{"compound": "KCoAs (potassium cobalt arsenide)", "space_group": "P4/nmm", "system": "double counting: fixed, bands: r2scan, kelvin: 600, wavelength: 5000", "method": "r²SCAN+DMFT at 600 K with no U on the anions and a fixed double counting, paramagnetic, from the conductivity under 0.5 eV", "plasma energy of the conductivity under 0.5 eV by DMFT [eV]": 2.86}